Calculated properties

[HSE06@PBE] Cs2S3 [Cmc2_1]: calculated band gap = 2.39 eV
[revPBE+D3(BJ)] Li2ClBr [P3m1], -1% biaxial strain in the (0001) plane (remark: without LO-TO splitting): highest zone-center phonon = 406 cm-1